We ran harmonic transition-state theory on rev-vdW-DF2 on the reaction MoH2Cp2* + H* → MoHCp2* + H2* on Mo(110) precovered with 11.4 H per nm² (1.75 nm² cell) (remark: this method missed its lab check on clean surfaces' barriers; an adsorbed state may be short-lived; the barrier may be far too high, as the path may not begin at the reactant's lowest pose; may be too fast, as any rise to the separated fragments isn't counted) and found that its log10 of the forward rate coefficient in s⁻¹ per surface site at 200 °C, for unit coverages of the reactants is -19.5, its log10 of the forward rate coefficient in s⁻¹ per surface site at 300 °C, for unit coverages of the reactants is -13.6 and its log10 of the forward rate coefficient in s⁻¹ per surface site at 400 °C, for unit coverages of the reactants is -9.5.
We ran harmonic transition-state theory on RPBE//rev-vdW-DF2 on the reaction cyclo[CH(Si)CHCHCHCH]* → (Cp)* + Si* on Si-terminated CoSi2(111) and found that its base-10 logarithm of the forward reaction rate constant in s⁻¹ at 200 °C is 3.1, its base-10 logarithm of the forward reaction rate constant in s⁻¹ at 300 °C is 4.7, its base-10 logarithm of the forward reaction rate constant in s⁻¹ at 400 °C is 5.9 and its log10(k_rev/s⁻¹) at 300 °C, per site at unit coverages is 10.3.